DFT results

Q: What does HSE06 give for rhombohedral MgHg6Se5Te2 in No. 160 (-2.4% biaxial strain in (0001), no Poisson relaxation)?
A: The calculated band gap is 0.00 eV.

Q: What does HISS give for cubic HgTe in No. 216 (under 2 GPa)?
A: The calculated band gap is 0.37 eV.
Experiment gives HgTe (zincblende, F-43m) at ambient pressure a band gap of 0.0 eV (298 K, zero-gap, direct).